| Compound | Symmetry | System | Method | Remark | Result |
|---|---|---|---|---|---|
| RhCo | I4_1/amd | (100)-oriented surface, 3.6 Å thick film | PBEsol+DMFT | - | maximum PM-phase persistent d-shell moment 1.575 μ_B; maximum instantaneous local moment of a d shell 1.897 μ_B |
| Sr2CuB2O6 | P21/c | neutral O vacancy (site 1 of 3), 44-atom cell | PBEsol+DMFT | - | maximum PM-phase persistent d-shell moment 0.842 μ_B; maximum instantaneous local moment of a d shell 0.937 μ_B |
| VZrCN | R-3m | - | PBEsol+DMFT | - | maximum PM-phase persistent d-shell moment 0.295 μ_B; maximum instantaneous local moment of a d shell 1.785 μ_B |
| RuCu8 | I4/mmm | - | PBEsol+DMFT | - | maximum PM-phase persistent d-shell moment 0.418 μ_B; maximum instantaneous local moment of a d shell 1.489 μ_B; effective mass enhancement 1.212 |
| CoMnS3 | P21/m | (100) surface, 11.3 Å film | PBEsol+DMFT | - | maximum PM-phase persistent d-shell moment 3.009 μ_B; maximum instantaneous local moment of a d shell 3.291 μ_B |
| FeRh4ZnIn2 | P4/mmm | Sn incorporated on the In sublattice (Sn_{In}) (site 1 of 2), Sn doping level: 25% | PBEsol+DMFT | - | maximum PM-phase persistent d-shell moment 3.028 μ_B; maximum instantaneous local moment of a d shell 3.141 μ_B |
| MnAuZn2 | I-4m2 | (100)-oriented surface, 6.0 Å thick film | PBEsol+DMFT | - | maximum PM-phase persistent d-shell moment 3.800 μ_B; maximum instantaneous local moment of a d shell 3.863 μ_B |
| MnFe4CoNi2 | P2/m | - | PBEsol+DMFT | - | maximum PM-phase persistent d-shell moment 1.675 μ_B; maximum instantaneous local moment of a d shell 2.414 μ_B |
| Nb4VRu | P4/mmm | Cu incorporated on the Ru sublattice (Cu_{Ru}), substitution level 1/4 | PBEsol+DMFT | - | maximum PM-phase persistent d-shell moment 0.336 μ_B; maximum instantaneous local moment of a d shell 1.883 μ_B |
| copper(II) niobate | P-1 | (100)-oriented surface, 7.3 Å thick film | PBEsol+DMFT | not the ground state | maximum PM-phase persistent d-shell moment 0.841 μ_B; maximum instantaneous local moment of a d shell 0.938 μ_B |
| WCr2 | I4/mmm | (001) surface, 4.4 Å film | PBEsol+DMFT | - | maximum PM-phase persistent d-shell moment 2.853 μ_B; maximum instantaneous local moment of a d shell 3.325 μ_B |
| LaFeIn5 | P4/mmm | Mg incorporated on the In sublattice (Mg_{In}) (12-fold site), substitution level 1/20 | PBEsol+DMFT | not the ground state | maximum PM-phase persistent d-shell moment 1.653 μ_B; maximum instantaneous local moment of a d shell 2.237 μ_B |
| Lu3NiAl3Ge2 | P-62m | - | PBEsol+DMFT | - | maximum PM-phase persistent d-shell moment 0.062 μ_B; maximum instantaneous local moment of a d shell 1.000 μ_B; effective mass enhancement 1.053 |
| Sr2FeTaO6 | Fm-3m | N substituting for O, 1 in 24 | PBEsol+DMFT | not the ground state | maximum PM-phase persistent d-shell moment 4.678 μ_B; maximum instantaneous local moment of a d shell 4.708 μ_B |
| HfNiAl5 | P4/mmm | neutral interstitial H (H_{i}), 28-atom simulation cell | PBEsol+DMFT | - | maximum PM-phase persistent d-shell moment 0.021 μ_B; maximum instantaneous local moment of a d shell 0.941 μ_B |
| Pd9AgSn2 | P4/mmm | Co incorporated on the Pd sublattice (Co_{Pd}) (site 2 of 4), substitution level 1/18 | PBEsol+DMFT | - | maximum PM-phase persistent d-shell moment 1.889 μ_B; maximum instantaneous local moment of a d shell 1.977 μ_B |